First-principles data

Ag2CdS3SiTe (#1) by HSE06 => energy difference ΔE with respect to the Cm ordered configuration -10.30 meV atom⁻¹
B4Ta3W (#8), Imm2 order by RPA@r²SCAN => energy difference ΔE with respect to the Cm ordered configuration -0.645 meV atom⁻¹